Calculated properties

formula; symmetry; case; functional; remark; result; lab value
Ba2ScTaO6; Pmm2; -; PBEsol; -; harmonic mean of the directional hole effective masses 1.635 m_e; -
SrCl2; Pnnm; on the lattice of CaCl2; HSE06; -; calculated minimum direct energy gap 6.891 eV; unstrained SrCl2 (Fm-3m): band gap = 7.5 eV
GaAl5PSb4As; Pm; +1.5% biaxial strain in the (100) plane, other dimensions held; PBE; -; "mean distance to the closest neighbouring atom 2.572 Å; smallest first-neighbour distance of aluminum 2.460 Å; longest Al–X distance (X = first-shell neighbor) 2.745 Å"; -
InAlO3; C2/m; -; PBEsol; without LO-TO splitting; ω_max(Γ) 773 cm^-1; -
Ta5VC2N4; Cm; -; PBE; -; density of states N(E) averaged over approximately EF ± 0.4 eV 0.236 states/eV per atom; -
4H-SnSe2; -; -3% biaxial strain in the (0001) plane; PBE+D3(BJ); -; perpendicular strain ε⊥ along the (0001) normal 2.669 %; -
V3Se4; C2/m; +1% biaxial strain in the (001) plane; PBE; -; magnetic moment per atom 0.29 Bohr magnetons per atom; -
Ni6AuHg; P-6m2; -; PET-OMat-S (machine-learned potential); -; volume per atom 12.9 Å3/atom; -